[r²SCAN] Mg2TaPt3Sb3 in Cc: Ta 5d orbital occupancy per atom = 3.9, centroid of the occupied Ta 5d PDOS (E_VBM = 0) = -3.34 eV, Pt 5d orbital occupancy per atom = 9.1, centroid of the occupied Pt 5d PDOS (E_VBM = 0) = -4.51 eV, Sb 5s orbital occupancy per atom = 1.7, centroid of the occupied Sb 5s PDOS (E_VBM = 0) = -10.44 eV